Computed values

When Mg15TaSi16O48 [Cm] is calculated with r2SCAN meta-GGA, the net spin moment is 0.04 Bohr magnetons per atom.